{"formula": "BN(0001) [P6_3/mmc] contacted by ScSb(100) [Fm-3m]", "xc": "r2SCAN+rVV10 with HSE06 band edges", "remark": "this method failed a lab check: a barrier's change between two metals on one substrate", "n-type Schottky barrier [eV]": 2.87, "p-type Schottky barrier [eV]": 2.65}
{"formula": "NiSi on Ge(111)", "xc": "r2SCAN with HSE06 band edges", "n-type Schottky barrier [eV]": 0.58, "p-type Schottky barrier [eV]": 0.07}
{"formula": "CuGaO2(01-12) [R-3m] contacted by FeCo(110) [Pm-3m]", "xc": "r2SCAN+rVV10 with HSE06 band edges", "remark": "this method failed a lab check: a barrier's change between two metals on one substrate", "n-type Schottky barrier [eV]": 0.86, "p-type Schottky barrier [eV]": 1.58}
{"formula": "Mo(110) on CaZrO3(001) (orthorhombic perovskite structure)", "xc": "r2SCAN+rVV10 with HSE06 band edges", "n-type Schottky barrier [eV]": 1.37}
{"formula": "BaF2(110) [Fm-3m] contacted by Nb3B2(100) [P4/mbm]", "xc": "r2SCAN+rVV10 with HSE06 band edges", "remark": "this method failed a lab check: a barrier's change between two metals on one substrate", "n-type Schottky barrier [eV]": 2.79, "p-type Schottky barrier [eV]": 6.05}
{"formula": "P6/mmm HfB2(11-20) on P-1 CaGe2O5(100)", "xc": "r2SCAN+rVV10 with HSE06 band edges", "remark": "this method failed a lab check: a barrier's change between two metals on one substrate", "n-type Schottky barrier [eV]": 1.04, "p-type Schottky barrier [eV]": 3.63}
{"formula": "Pm-3n W(110) on Pm-3m PbTiO3(110)", "xc": "r2SCAN+rVV10 with HSE06 band edges", "remark": "this method failed a lab check: a barrier's change between two metals on one substrate", "n-type Schottky barrier [eV]": 0.24, "p-type Schottky barrier [eV]": 2.47}
{"formula": "P63/mmc ScTe(10-10) on P-1 HfZrO4(110) [baddeleyite (110)]", "xc": "r2SCAN+rVV10 with HSE06 band edges", "remark": "this method failed a lab check: a barrier's change between two metals on one substrate", "n-type Schottky barrier [eV]": 0.67, "p-type Schottky barrier [eV]": 4.70}
{"formula": "β-NaFeO2-type MgSiN2(010)/Sb(0001) interface", "xc": "r2SCAN+rVV10 with HSE06 band edges", "n-type Schottky barrier [eV]": 3.56}
{"formula": "orthorhombic perovskite-type LaScO3(100)/Tl(0001) interface", "xc": "r2SCAN+rVV10 with HSE06 band edges", "n-type Schottky barrier [eV]": 2.36}
{"formula": "Nb5Si3 on InGaP2(001)", "xc": "r2SCAN with HSE06 band edges", "remark": "this method failed its lab check", "n-type Schottky barrier [eV]": 0.60, "p-type Schottky barrier [eV]": 1.14}
{"formula": "monolayer PtTe2 on Td-WTe2", "xc": "r2SCAN+rVV10 with HSE06 band edges", "remark": "this method failed a lab check: a barrier's change between two contacts, against spectra", "n-type Schottky barrier [eV]": 0.857, "p-type Schottky barrier [eV]": -0.206}